r2SCAN+rVV10 predicts that a surface Al atom (bonded to 6 Ru and Al, and to F of the adsorbate; 0.2 Å above the adsorbate-free surface's top heavy atom; one of 2 alike) beside intact adsorbed MoF6 on pristine RuAl (110) facet (adsorption density 1.00 nm⁻²) (remark: partly dissociated, with a bond stretched by over 18%; at best metastable, as a reacted form is lower) has a shortest bond length Al-Ru of 2.52 Å, a longest bond length Al-Ru of 2.70 Å, a bond length Al-Al of 2.96 Å and a bond length Al-F (to the adsorbate) of 1.81 Å.